* rock-salt TiC in Fm-3m, dilute Ge solute: DFT (r2SCAN) (remark: it replaces C) solution energy E_sol at solute saturation 3.46 eV, ΔV 12.5 Å³ per solute atom, strongest solute–vacancy binding energy among neighboring sites 0.09 eV
* NaSrBO3 (sodium strontium orthoborate) in P21/c, (001) face, Na-terminated, with O beneath, from the bulk band edges: DFT (r2SCAN) ionization potential 4.33 eV